First-principles data

crystal & symmetry & system & functional & remark & result \\
\hline
oxygen vacancy near the a-HfO2/a-InGaZn4O7 interface & - & 2.9 Å into the amorphous InGaZn4O7 from interface 2, at a site bonded to 1 Ga + 3 Zn & HSE & one site in one model; a lower structure may be missing; this method missed its lab check & effective correlation energy U (negative for negative-U behavior), charge state +1 -0.45 eV \\
the reaction CH3CH* + O* → CH3C* + OH* on W(110) & - & - & r²SCAN+rVV10//rev-vdW-DF2 & the same calculation in rev-vdW-DF2 missed its lab check & activation barrier with respect to the separately adsorbed reactants 1.24 eV \\
LaCu2 & P6/mmm & r2SCAN structure & PBEsol + Boltzmann transport with a constant mean free path & not checked against measurements & orbital contribution to the transverse MR ratio (3-axis avg., B·λ = 100 T·nm) 0.94 %; orbital contribution to the transverse MR ratio (3-axis avg., B·λ = 1000 T·nm) 34 %; orbital LMR at B × MFP = 100 T nm (mean of three axes) 0.43 %; orbital LMR at B × MFP = 1000 T nm (mean of three axes) 11 % \\
TaSi2 & P6_222, No. 180 & lithium diffusing by the vacancy mechanism, on Si's site, paired with a vacancy of Si & r²SCAN & - & QTAIM charge of Li in the ground-state configuration 0.82 e; μ(Li) in the lowest-energy state 0.0 μB; relaxation volume in the lowest-energy state 0.7 Å^3; shortest Li-Si distance in the lowest-energy state 2.51 Å; shortest Li-Ta distance in the lowest-energy state 2.66 Å \\
pre-reaction complex of the gas-phase insertion TaF5 + SiCl2 → Ta(SiCl2F)F4 & - & singlet & ωB97X-D3(BJ) & - & scissile Ta–F bond distance 2.12 Å; MBO of the Ta–F bond that breaks in the reaction 0.40; Ta–Si distance (bond formed in the reaction) 3.34 Å; Mayer bond index of the Ta-Si bond that the reaction creates 0.02; Si–F distance (bond formed in the reaction) 1.81 Å; Mayer bond index of the Si-F bond that the reaction creates 0.62 \\
Br–Hg pair (neutral atoms, isolated) & - & lowest electronic state found, classical scattering by the repulsive part of the potential, by centre-of-mass energy & scalar-relativistic ωB97M-V & not checked against measurements & transport cross-section σtr at E = 100 eV 5.11 Å²; transport cross-section σtr at E = 300 eV 3.32 Å²; transport cross-section σtr at E = 1000 eV 1.90 Å²; transport cross-section σtr at E = 3000 eV 1.04 Å² \\
H interstitial in amorphous In-Ga-Zn-O (In:Ga:Zn = 10:1:1) & - & - & HISS & a learned potential made the glass; not checked against measurements; some of its traps are shallow in r2SCAN, and may ionise in a larger cell & site-to-site spread (1σ) in the energy of an OH group next to two trapped electrons, referenced to the hydride, for charge state -1 0.41 eV \\
α-cristobalite SiO2(101) with 4.9 single silanols per nm² & - & Hf atom (in C7H12HfNO2; bonded to 2 O, N and 5 C, and to O of the surface) of the adsorbed product of the step O-Hf(C5H5)(NMe2)2* + H2O2 → O-Hf(C5H5)(NMe2)(OOH)* + HNMe2 (earlier: HfCp(NMe2)3 binds at O-H and loses NMe2 as HNMe2), coverage 0.61 per nm² & PBEsol ΔSCF on r²SCAN+rVV10 geometries & its lab check passed, but had no case like this; its calibration, in a metal, may not carry over; the product may have lower forms; less sure for a transition metal in a compound & Hf 4f7/2 core-level binding energy (CLBE, from the surface's pre-adsorption vacuum level, aligned to one measured peak) 21.10 eV \\
a single Co adatom on Co(0001) with Bi in a quarter of its top layer & - & - & RPBE & the same calculation in r2SCAN+rVV10 missed its lab check on metal adatoms; the added element's arrangement is assumed; one such structure, met by chance & E_ads relative to the isolated atom, incorporated or surface-restructured configuration -4.546 eV \\
Ge & - & Ca_Ge defect, with the pure elements as reservoirs & r²SCAN with HSE06 band edges & an unsure finite-size correction; not converged with the cell's size; not checked against measurements & defect formation energy at mid-gap 1.59 eV; favored charge state for the Fermi level at the gap center -2 e \\
the reaction RhH(CO)2* + H* → Rh(CO)2* + H2* on Rh(111) & - & - & optB88-vdW//rev-vdW-DF2 & this method puts whole depositions too far uphill & reaction energy with each species adsorbed separately 0.42 eV \\
CH3C(O)CHC(CH2)O(a) → CH2C(O)CHC(CH2)O(a) + H(a) on the Ni(111) facet & - & - & optB88-vdW//rev-vdW-DF2 & not checked against measurements & reaction energy with each species adsorbed separately 0.06 eV \\